First-principles data

Task: estimate the LAK on r2SCAN geometries result for an O atom (bonded to 1 In, 1 Ga and 1 Zn; 3.58 Å from the defect) at an O vacancy (charge 0; the missing O was bonded to 1 In, 1 Ga and 1 Zn; nearest metals In at 1.7 Å, Zn at 2.0 Å, Ga at 2.1 Å, Zn at 2.8 Å and Ga at 3.1 Å) in a-InGaZnO4 cooled at a rate of 3 × 10¹² K/s (remark: such values missed their lab check; a learned potential made the glass; it may ionize in a larger cell).
Answer: ¹⁷O quadrupolar coupling constant C_Q 4.74 MHz